Calculated properties

Q: What does r²SCAN give for YMgNS (space group R-3m, rhombohedral)?
A: The orientationally averaged effective hole mass (harmonic average) is 1.153 m₀.

Task: estimate the PBEsol result for InAl2PN2 (space group P3m1, trigonal).
Answer: Hill-averaged shear modulus G_H 49.49 GPa, VRH Young's modulus 130.9 GPa, elastic stiffness constant C11 194.6 GPa, elastic stiffness constant C12 84.63 GPa, elastic stiffness constant C13 73.52 GPa and elastic stiffness constant C33 259.4 GPa

Task: estimate the r2SCAN+D3(BJ) result for Ca2LaC2 (space group R-3m, rhombohedral).
Answer: ΔE_f 0.28 eV per atom

Task: estimate the PET-OMat-S+D3(BJ) (machine-learned potential) result for Mg4AsPN6 (space group Cm, monoclinic).
Answer: ΔE_f -0.87 eV per atom

Task: estimate the WC result for RuW3CN3 (space group P-6m2, hexagonal) (remark: doubtful: it includes the strain energy of another functional's geometry).
Answer: ΔE_f -0.09 eV per atom

Task: estimate the r²SCAN result for BeAgAuSiS4 (space group I-4, tetragonal).
Answer: cell volume per atom 18.9 Å^3/atom

Q: What does PBEsol give for K5AuSb2 (space group R-3m, rhombohedral)?
A: The elastic stiffness constant C33 is 44.67 GPa, the elastic stiffness constant C44 is 2.40 GPa and the Poisson's ratio from the Hill-averaged bulk and shear moduli is 0.338.

Task: estimate the HSE06 result for HfTaVSi6 (space group P2, monoclinic).
Answer: density of states N(E) averaged over approximately E_F ± 0.2 eV 0.197 states/eV per atom